Benchmark for defect chalcopyrite HgAl2Te4

Lattice constant a: calculated: r2SCAN meta-GGA 6.23 Å; DFT (PBEsol) 6.129 Å | measured: 6 Å
Lattice constant c: calculated: r2SCAN meta-GGA 11.89 Å; DFT (PBEsol) 11.8 Å | measured: 12.11 Å (defect chalcopyrite (uncertain), 298 K); 12.1 Å; 12.09 Å (chalcopyrite type, tetragonal)
Density: calculated: HSE06 hybrid DFT 5.52 g/cm³; DFT (PBE) 5.39 g/cm³; HSEsol 5.75 g/cm³; rev-vdW-DF2 5.58 g/cm³; r2SCAN meta-GGA 5.51 g/cm³; vdW-DF3-opt2 5.63 g/cm³; HSE06+D3 5.95 g/cm³; DFT (PBEsol) 5.728 g/cm³; r²SCAN+rVV10 5.65 g/cm³ | measured: 5.81 g/cm³ (defect chalcopyrite, structure assignment marked uncertain); 5.79 g/cm³ (chalcopyrite type, tetragonal); 5.7 g/cm³; 5.816 g/cm³ (chalcopyrite type, tetragonal, X-ray density)